DFT results

Co5Pt7 (Cm) / r²SCAN / largest atomic magnetic moment: 2.23 μ_B / μ_0M_s: 0.89 T / absolute DOS spin polarization at EF: 42 % / ferromagnetic stabilization energy relative to the lowest competing magnetic order: 20 meV per magnetic atom
tetragonal Cr₃Ir₂Au₂ (I4/mmm) / r²SCAN / largest atomic magnetic moment: 3.09 μ_B / μ_0M_s: 0.00 T / absolute DOS spin polarization at EF: 0.00 % / ferromagnetic stabilization energy relative to the lowest competing magnetic order: -219 meV per magnetic atom
trigonal Co₁₈Pt₆Cu₃Si (P3̄m1) / r²SCAN (remark: the magnetic order is undecided) / largest atomic magnetic moment: 2.06 μ_B / μ_0M_s: 1.25 T / absolute DOS spin polarization at EF: 45 % / ferromagnetic stabilization energy relative to the lowest competing magnetic order: 1 meV per magnetic atom
LaUO4 (I41/amd) / r²SCAN / largest atomic magnetic moment: 0.97 μ_B / μ_0M_s: 0.14 T / ferromagnetic stabilization energy relative to the lowest competing magnetic order: 5 meV per magnetic atom
orthorhombic Fe₂ReIn (Cmcm) / r²SCAN (remark: the magnetic order is undecided) / largest atomic magnetic moment: 2.88 μ_B / μ_0M_s: 1.00 T / absolute DOS spin polarization at EF: 25 % / ferromagnetic stabilization energy relative to the lowest competing magnetic order: 0.0 meV per magnetic atom
Bi31MoAs16SeS31 (Pm) / r2SCAN+rVV10 (remark: the magnetic order is undecided) / largest atomic magnetic moment: 1.91 μ_B / μ_0M_s: 0.02 T / ferromagnetic stabilization energy relative to the lowest competing magnetic order: 0.0 meV per magnetic atom
rhombohedral Ni₁₀O₉ (R3̄m) / r²SCAN / largest atomic magnetic moment: 1.57 μ_B / μ_0M_s: 0.00 T / ferromagnetic stabilization energy relative to the lowest competing magnetic order: -183 meV per magnetic atom
Cu13O7 (C2/m) / r2SCAN+U+rVV10 (remark: the magnetic order is undecided) / largest atomic magnetic moment: 0.48 μ_B / μ_0M_s: 0.04 T / ferromagnetic stabilization energy relative to the lowest competing magnetic order: 0.0 meV per magnetic atom
MnV2S3 (P63/mcm) / r²SCAN / largest atomic magnetic moment: 4.22 μ_B / μ_0M_s: 0.00 T / ferromagnetic stabilization energy relative to the lowest competing magnetic order: -269 meV per magnetic atom
Sc2C (R-3m) / r²SCAN (remark: the magnetic order is undecided) / largest atomic magnetic moment: 0.02 μ_B / μ_0M_s: 0.04 T / absolute DOS spin polarization at EF: 37 %
Sr3V2Si3O12 (Ia-3d) / r2SCAN+U (remark: the magnetic order is undecided) / largest atomic magnetic moment: 1.58 μ_B / μ_0M_s: 0.20 T / ferromagnetic stabilization energy relative to the lowest competing magnetic order: 0.0 meV per magnetic atom
La4Mg3MnBi4 (P-42m) / r2SCAN+rVV10 (remark: the magnetic order is undecided) / largest atomic magnetic moment: 4.21 μ_B / μ_0M_s: 0.09 T / absolute DOS spin polarization at EF: 24 % / ferromagnetic stabilization energy relative to the lowest competing magnetic order: 0.0 meV per magnetic atom
monoclinic Li₃NiFeSc₃O₈ (C2) / r2SCAN+U / largest atomic magnetic moment: 3.43 μ_B / μ_0M_s: 0.00 T / ferromagnetic stabilization energy relative to the lowest competing magnetic order: -33 meV per magnetic atom
tetragonal NiTi₁₇N₁₈ (P4/mmm) / r²SCAN / largest atomic magnetic moment: 1.40 μ_B / μ_0M_s: 0.00 T / absolute DOS spin polarization at EF: 0.00 %
cubic Cd₂Cr₃IrSe₈ (P4₃32) / r²SCAN / largest atomic magnetic moment: 2.94 μ_B / μ_0M_s: 0.33 T / ferromagnetic stabilization energy relative to the lowest competing magnetic order: 5 meV per magnetic atom
Fe3CoAl4 (P4/mmm) / r²SCAN / largest atomic magnetic moment: 2.19 μ_B / μ_0M_s: 0.00 T / absolute DOS spin polarization at EF: 0.00 % / ferromagnetic stabilization energy relative to the lowest competing magnetic order: -47 meV per magnetic atom
tetragonal FeAlN (P4/nmm) / r²SCAN (remark: the magnetic order is undecided) / largest atomic magnetic moment: 2.81 μ_B / μ_0M_s: 1.11 T / absolute DOS spin polarization at EF: 64 % / ferromagnetic stabilization energy relative to the lowest competing magnetic order: 1 meV per magnetic atom
CaTh4N4 (P2/m) / r²SCAN (remark: the magnetic order is undecided) / largest atomic magnetic moment: 0.08 μ_B / μ_0M_s: 0.03 T / absolute DOS spin polarization at EF: 15 %
FeGa (P4/mmm) / OFR2 / largest atomic magnetic moment: 2.33 μ_B / μ_0M_s: 0.00 T / absolute DOS spin polarization at EF: 0.00 % / ferromagnetic stabilization energy relative to the lowest competing magnetic order: -96 meV per magnetic atom
triclinic LiGdCd₁₀O₈S₄ (P1) / r²SCAN (remark: the magnetic order is undecided) / largest atomic magnetic moment: 6.82 μ_B / μ_0M_s: 0.19 T / ferromagnetic stabilization energy relative to the lowest competing magnetic order: 0.0 meV per magnetic atom
tetragonal CsHf₂Sb₂O (P4/mmm) / r²SCAN (remark: the magnetic order is undecided) / largest atomic magnetic moment: 0.04 μ_B / μ_0M_s: 0.01 T / absolute DOS spin polarization at EF: 31 % / ferromagnetic stabilization energy relative to the lowest competing magnetic order: 2 meV per magnetic atom
cubic Co₃NiRh₄Ga₈ (Pm3̄m) / r²SCAN / largest atomic magnetic moment: 1.28 μ_B / μ_0M_s: 0.05 T / absolute DOS spin polarization at EF: 23 % / ferromagnetic stabilization energy relative to the lowest competing magnetic order: -55 meV per magnetic atom
Ni(NO3)2 (R-3) / r2SCAN+U+rVV10 (remark: the magnetic order is undecided) / largest atomic magnetic moment: 1.70 μ_B / μ_0M_s: 0.25 T / ferromagnetic stabilization energy relative to the lowest competing magnetic order: 0.0 meV per magnetic atom
monoclinic Ca₃LaFe₈As₈ (C2/m) / r²SCAN / largest atomic magnetic moment: 2.79 μ_B / μ_0M_s: 0.00 T / absolute DOS spin polarization at EF: 3 % / ferromagnetic stabilization energy relative to the lowest competing magnetic order: -110 meV per magnetic atom